First-principles data

At the r2SCAN+D3(BJ) level, a sheet of ZnSiCS (R3m) (5 layers) shows a density of states within about 0.2 eV of the Fermi energy of 0.171 states/eV per atom.
At the DFT-r2SCAN level, Pb$_2$PF (R-3m, #166) shows a cell parameter a of 4.145 Å and a unit cell dimension c of 18.37 Å.
At the PET-OMat-S (machine-learned potential) level, arsenic incorporated on the germanium sublattice in zinc-blende Si$_{0.5}$Ge$_{0.5}$ (1 in 16) shows an energy of substitution of 0.22 eV.
According to DFT-PBEsol, ordered Hf$_{0.75}$Zr$_{0.25}$N (Pm-3m, #221) has a polycrystalline longitudinal elastic wave velocity v$_l$ of 6.419 km/s, a polycrystalline shear wave velocity of 3.674 km/s and a Θ$_D$ (elastic) of 539.4 K.
According to PBE+D3(BJ), Bi$_2$SeS$_2$ (Pm, #6) has a mean S–neighbor distance (3 nearest neighbors) of 2.801 Å and a mean Se–neighbor distance (3 nearest neighbors) of 2.934 Å.
According to SevenNet-l3i5 (machine-learned potential), In$_2$Hf$_2$O$_7$ (010) (C2/m, #12) (9.0 Å film) has a surface energy σ of 0.82 J m⁻².
At the DFT-PBE level, a neutral scandium-site vacancy in rock-salt ScS (32-atom cell) shows a density of states within about 0.4 eV of the Fermi energy of 0.505 states/eV per atom.
At the HSE06@PBE level, the (100) surface of NaMgAs (P4/nmm) (10.9 Å film) shows a conduction band minimum below the vacuum level of 3.22 eV.
According to r2SCAN+rVV10, the neutral hydrogen interstitial in Sn$_2$S$_2$SeTe (P3m1, #156) (36-atom cell) has a density of states within about 0.4 eV of the Fermi energy of 0.220 states/eV per atom.
At the optB86b-vdW level, fluorite CdF$_2$ (Fm-3m, #225) shows a calculated E$_g$ of 3.22 eV. Experimentally, it has a band gap of 8.0 eV (cubic fluorite).
According to DFT-r2SCAN, a neutral In-on-As antisite in In4AsP3 (P-43m) (32-atom cell) has a total magnetic moment per cell of 2.001 μB and a largest local spin magnetic moment μ$_{spin}$ of 0.310 μB.
At the DFT-PBEsol level, IrAl$_3$ (11-20) (R-3m, #166) (7.2 Å film) shows a surface energy σ of 1.70 J m⁻².